{"compound": "Ga3In3Sc2N8", "space_group": "No. 156", "method": "DFT (PBEsol)", "theoretical largest Eg near the Fermi energy [eV]": 0.600, "theoretical electronic gap between occupied and empty levels [eV]": 0.600}
{"compound": "NbLaCa2O6", "space_group": "No. 7", "system": "Se_O (site 6 of 6), 1 in 24", "method": "SevenNet-l3i5 (machine-learned potential)", "ΔE_sub [eV]": 3.92}
{"compound": "Pb3Sc4O9", "space_group": "R-3m", "method": "DFT-LDA", "CBM effective mass [mₑ]": 0.37}
{"compound": "Y2NBi(1 0 0)", "space_group": "No. 129", "system": "6.8 Å film", "method": "r2SCAN+rVV10", "γ_surf [J m⁻²]": 1.32}
{"compound": "Ni3Ca2P4", "space_group": "No. 115", "system": "neutral V_Ni (site 2 of 3), 36-atom cell, from the pure elements", "method": "DFT-LDA", "remark": "doubtful: it includes the strain energy of another functional's geometry", "E_form [eV]": 1.45}
{"compound": "AgIrMoW", "system": "(001) thin film, about 10 Å thick (on the ordered crystal's own axes), with Ta for the outermost Mo", "method": "r2SCAN meta-GGA", "work function φ [eV]": 3.82}
{"compound": "HfNAt", "system": "P_N in a sheet, 1 in 8", "method": "DFT (PBEsol)", "remark": "doubtful", "CBM depth below vacuum [eV]": 4.11}
{"compound": "Pt7CuBa4", "space_group": "No. 10", "system": "far pair", "method": "GAM", "remark": "doubtful: it includes the strain energy of another functional's geometry", "pair association energy (negative favors association) [eV]": -0.016}